## Ag on Sn's site in free-standing monolayer 1T-SnS2
r²SCAN+rVV10 + spin-orbit coupling results
remark: the same atoms are lower as another defect; such values missed their lab check
(+2/+1) CTL above the VBM: -0.60 eV
(+2/+1) CTL below the CBM: 2.56 eV
(+2/+1) charge transition level relative to the vacuum level: -7.71 eV
(+1/0) CTL above the VBM: 0.29 eV
(+1/0) CTL below the CBM: 1.67 eV
(+1/0) charge transition level relative to the vacuum level: -6.82 eV

## 2H-tungsten diselenide, Kᵢ center
DD-RSH-CAM + a hydrogenic model with r²SCAN's band mass results
remark: a lower state may be missing; this method missed its lab check
(+1/0) CTL above the VBM: 1.45 eV
(+1/0) CTL below the CBM: 0.06 eV

## monoclinic hafnia (space group P2₁/c, No. 14), Co(Hf) center, total spin moment of 2 μB in the +1 charge state and 3 μB in the 0 charge state, with a metastable structure in the 0 charge state
DFT (r2SCAN) results
remark: the same atoms are lower as another defect; the spin is unsure; this method missed its lab check
(+1/0) CTL above the VBM: 0.40 eV
(+1/0) CTL below the CBM: 4.19 eV

## substitutional H on the S site in freestanding 1T-PtS₂ monolayer
r²SCAN+rVV10 results
remark: such values missed their lab check
(+1/0) CTL above the VBM: 0.67 eV
(+1/0) CTL below the CBM: 1.39 eV
(+1/0) charge transition level relative to the vacuum level: -6.01 eV
(0/-1) CTL above the VBM: 1.61 eV
(0/-1) CTL below the CBM: 0.45 eV
(0/-1) charge transition level relative to the vacuum level: -5.07 eV

## tellurantimony (antimony(III) telluride), Sn(Te) center, Wyckoff 6c, CN = 3 (Sb), d_avg = 3.00 Å
hybrid DFT (HSE06) results
remark: an unsure finite-size correction; a lower state may be missing; spin-orbit coupling matters here, and is left out; may be too deep; this method missed its lab check
(-1/-2) CTL above the VBM: 0.02 eV
(-1/-2) CTL below the CBM: 0.41 eV

## β-silicon carbide, B(Si)–B(Si) center, lowest-energy structure taken separately for each charge
DFT (r2SCAN) results
remark: not checked against measurements
(0/-1) CTL above the VBM: 0.66 eV
pressure derivative of the (0/-1) level position above the valence-band maximum: -3 meV/GPa
rate of change with pressure of E_C − E_T for the (0/-1) level: 0 meV/GPa

## interstitial Mo inside the layer in free-standing monolayer 2H-MoSe2
rev-vdW-DF2 results
remark: such values missed their lab check
(+2/+1) CTL above the VBM: -0.15 eV
(+2/+1) CTL below the CBM: 1.64 eV
(+2/+1) charge transition level relative to the vacuum level: -5.68 eV

## zincblende boron phosphide, Fe(B) center
hybrid DFT (HSE06) results
remark: less sure for a partly filled d or f shell; this method missed its lab check
(+1/0) CTL above the VBM: 0.57 eV
(+1/0) CTL below the CBM: 1.39 eV
(0/-1) CTL above the VBM: 1.51 eV
(0/-1) CTL below the CBM: 0.46 eV

## h-boron nitride, Sr(B) center
hybrid DFT (HSE06) results
remark: the host's gap may be too narrow; not checked against measurements
(+1/0) CTL above the VBM: 1.40 eV
(+1/0) CTL below the CBM: 4.12 eV
(0/-1) CTL above the VBM: 2.18 eV
(0/-1) CTL below the CBM: 3.34 eV

## Hf vacancy (V_Hf) in an unsupported 1T-HfS₂ monolayer
dielectric-dependent range-separated hybrid r²SCAN results
remark: the same atoms are lower as another defect; one charge is never the lowest in HSE06 (negative U); such values missed their lab check
(+2/+1) CTL above the VBM: 0.85 eV
(+2/+1) CTL below the CBM: 2.21 eV
(+2/+1) charge transition level relative to the vacuum level: -6.65 eV

## beta-Si3N4 (space group P63/m), Ta on Si's site, net spin 1 μB at charge 0 and 0 μB at charge -1
DD-r²SCAN results
remark: the spin is unsure
(0/-1) CTL above the VBM: 4.99 eV
(0/-1) CTL below the CBM: 1.96 eV

## Zn on Ga's site in free-standing monolayer GaSe
rev-vdW-DF2 results
remark: such values missed their lab check
(+1/0) CTL above the VBM: 0.00 eV
(+1/0) CTL below the CBM: 1.86 eV
(+1/0) charge transition level relative to the vacuum level: -6.01 eV
(0/-1) CTL above the VBM: 0.74 eV
(0/-1) CTL below the CBM: 1.13 eV
(0/-1) charge transition level relative to the vacuum level: -5.28 eV

## α-gallium(III) oxide, Pb(Ga) center
G₀W₀@r²SCAN + r²SCAN relaxation energies results
remark: spin-orbit coupling matters here, and is left out; a charge may not be stable; the host's gap may be too narrow; not converged with the cell's size; not checked against measurements
(+1/0) CTL above the VBM: 3.86 eV
(0/-1) CTL above the VBM: 3.73 eV

## alpha-germanium telluride (space group R3m, No. 160), Asᵢ center
hybrid DFT (HSE06) results
remark: a lower state may be missing; spin-orbit coupling matters here, and is left out; may be too deep; a charge may not be stable; a less sure level; this method missed its lab check
(+1/0) CTL above the VBM: 0.01 eV
(+1/0) CTL below the CBM: 0.72 eV

## interstitial Sn atom in amorphous hydrogenated silicon nitride, a-SiN:H, containing 20 at.% H, averaged over the lowest-energy site in each cell
PBEsol on r²SCAN geometries results
remark: not checked against measurements; the glass is a bond-switching model; the guest binds to a flaw of the glass in some cells; inside a band
(+4/+2) CTL above the VBM: -0.49 eV

## 2V_Se (adjacent, on opposite sides of the layer) in free-standing monolayer 1T-ZrSe₂
dielectric-dependent range-separated hybrid r²SCAN results
remark: a shallow level, mostly set by the cell's size; depends on the cell's size; the same atoms are lower as another defect; such values missed their lab check
(+1/0) CTL above the VBM: 1.31 eV
(+1/0) CTL below the CBM: 0.51 eV
(+1/0) charge transition level relative to the vacuum level: -5.18 eV

## alpha-quartz silica, Ag(Si) center, lowest-energy structure taken separately for each charge
DD-r²SCAN results
remark: not checked against measurements
(-1/-2) CTL above the VBM: 5.88 eV

## quartz-type germania, Wᵢ center
DD-RSH-CAM results
remark: a lower state may be missing; spin-orbit coupling matters here, and is left out; less sure for a partly filled d or f shell; the carriers may be the host's own; a charge may not be stable; the host's gap may be too wide; this method missed its lab check
(+5/+4) CTL above the VBM: 2.88 eV
(+5/+4) CTL below the CBM: 5.79 eV

## zincblende aluminum arsenide, C(As) center
HSE06 + a hydrogenic model with r²SCAN's band mass results
remark: not checked against measurements
(0/-1) CTL above the VBM: 0.10 eV
(0/-1) CTL below the CBM: 1.99 eV

## monoclinic zirconium dioxide, Rh(Zr) center, net spin moment: 1 μB for charge 0, 0 μB for charge -1
DFT (r2SCAN) results
remark: this method missed its lab check
(0/-1) CTL above the VBM: 1.34 eV
(0/-1) CTL below the CBM: 2.81 eV

## zincblende SiGe, Coᵢ center, chemically ordered alloy, total spin moment of 2 μ_B in the +1 charge state and 3 μ_B in the 0 charge state
hybrid DFT (HSE06) results
(+1/0) CTL above the VBM: 1.01 eV
(+1/0) CTL below the CBM: 0.08 eV

## N_Cl substitutional defect in freestanding single-layer β-ZrNCl
r²SCAN+rVV10 + spin-orbit coupling results
remark: such values missed their lab check
(0/-2) CTL above the VBM: 1.54 eV
(0/-2) CTL below the CBM: 0.65 eV
(0/-2) charge transition level relative to the vacuum level: -5.40 eV

## ScAl₇N₈ (space group Cm, No. 8), Re(Sc) center, ordered phase of the alloy
DD-RSH-CAM results
remark: spin-orbit coupling matters here, and is left out; less sure for a partly filled d or f shell; a charge may not be stable
(-1/-2) CTL above the VBM: 5.73 eV
(-1/-2) CTL below the CBM: 0.29 eV

## rhombohedral lithium niobate (space group R3c, No. 161), As(O) center
hybrid DFT (HSE06) results
remark: the host's gap is unsure; not checked against measurements
(+3/+1) CTL above the VBM: 3.56 eV
(+3/+1) CTL below the CBM: 1.67 eV
(+1/-1) CTL above the VBM: 4.00 eV
(+1/-1) CTL below the CBM: 1.23 eV